DFT results

* Sr2AlSbS5 (Cmc21): r2SCAN largest electronic linear electro-optic coefficient r^el 0.91 pm/V
* CuAlCOCl4 (P-1), conduction electrons: HSE06 + SOC (remark: The electrons are so heavy that they may hop rather than move in bands, which the calculation assumes) peak relaxation-time-normalized power factor at 300 K 5.5 ×10¹⁰ W/(m K² s), peak relaxation-time-normalized power factor at 600 K 5.4 ×10¹⁰ W/(m K² s), peak relaxation-time-normalized power factor at 900 K 4.7 ×10¹⁰ W/(m K² s)
* BaY6Si3B6O24F2 (P3m1), conduction electrons: HSE06 + SOC absolute Seebeck coefficient S(T = 900 K) at doping level N = 1e+18 cm⁻³ -616 μV K⁻¹, absolute Seebeck coefficient S(T = 900 K) at doping level N = 1e+19 cm⁻³ -419 μV K⁻¹, absolute Seebeck coefficient S(T = 900 K) at doping level N = 1e+20 cm⁻³ -226 μV K⁻¹, absolute Seebeck coefficient S(T = 900 K) at doping level N = 1e+21 cm⁻³ -71 μV K⁻¹
* OsSbTe (P21/c), electrons: r2SCAN + SOC (remark: The undoped crystal's own electrons and holes change the coefficient by 10 μV/K or more up to 10¹⁹ per cm³ at 900 K, and the second set's often at heavier doping and lower temperature too. Those values hang on the gap, and on giving electrons and holes the same relaxation time. r2SCAN usually makes a gap too narrow. HSE06 gives these bands a gap of 1.34 eV) peak relaxation-time-normalized power factor at 300 K 6.8 ×10¹⁰ W/(m K² s), peak relaxation-time-normalized power factor at 600 K 21 ×10¹⁰ W/(m K² s), peak relaxation-time-normalized power factor at 900 K 33 ×10¹⁰ W/(m K² s)
* Sr2ZnN2 (I4/mmm), electrons: HSE06 + SOC peak relaxation-time-normalized power factor at 300 K 22 ×10¹⁰ W/(m K² s), peak relaxation-time-normalized power factor at 600 K 60 ×10¹⁰ W/(m K² s), peak relaxation-time-normalized power factor at 900 K 93 ×10¹⁰ W/(m K² s)
* ZnAlAsS (R3m): r2SCAN n_o 2.604, n_c 2.590
* In4As3P (Pmm2), holes: HSE06 + SOC max. power factor/τ (Seebeck magnitude ≥ 100 μV/K, T = 300 K) 6.2 ×10¹⁰ W/(m K² s), max. power factor/τ (Seebeck magnitude ≥ 100 μV/K, T = 600 K) 26 ×10¹⁰ W/(m K² s)
* AgScSi2O6 (C2/c), at 300 K: r2SCAN upper cut-off frequency enclosing 50% of the integrated spectral thermal conductivity κ(ω) for 100 nm grains 147 cm^-1, upper cut-off frequency enclosing 90% of the integrated spectral thermal conductivity κ(ω) for 100 nm grains 487 cm^-1
* HgCdTe2 (I-42d): r2SCAN and r2SCAN+rVV10 maximum polar-mode LO frequency ω_LO 160 cm^-1
* Sr6HoSc(BO3)6 (R-3), 600 K: r2SCAN third- to second-order force ratio F_3/F_2 in percent at classical thermal displacements 19, percentage contribution of four-phonon processes to the scattering of heat-carrying phonons 23, wave-like tunneling share of κ_L in percent 50
* PtCr2O8 (C2/m): HSE06 high-frequency dielectric constant ε_∞ 5.46, n 2.34, Δn 0.525, reflectance R (hν < E_g) 0.161, electronic polarizability 19.7 Å³ per formula unit
* BaAgAuGeSe4 (C2), 300 K: r2SCAN+rVV10 upper cut-off frequency enclosing 50% of the integrated spectral thermal conductivity κ(ω) for 100 nm grains 29 cm^-1, upper cut-off frequency enclosing 90% of the integrated spectral thermal conductivity κ(ω) for 100 nm grains 80 cm^-1
* Na2ZnBr4 (Pnma): r2SCAN and r2SCAN+rVV10 ε(0) 5.0
* holmium sesquiselenide (Fddd): r2SCAN+rVV10 and r2SCAN strongest IR peak position 139 cm^-1, intensity of the strongest IR band 192 km/mol, infrared intensity sum 1363 km/mol, maximum polar-mode LO frequency ω_LO 223 cm^-1
* Cu3VO6 (Cmc21): r2SCAN rms vibrational amplitude of O in the a direction at 298 K 0.107 Å, √⟨u_b²⟩ of O at 298 K 0.135 Å, O c-axis RMS displacement at 298 K 0.105 Å
* FeIn2TeO8 (Cmmm), 600 K: r2SCAN+U a-axis κ_ph within one 100 nm crystallite 5.3 W/m·K, single-grain lattice thermal conductivity κ_l (b axis, 100 nm grain) 3.5 W/m·K, κ_L ∥ c (within one 100 nm grain) 4.8 W/m·K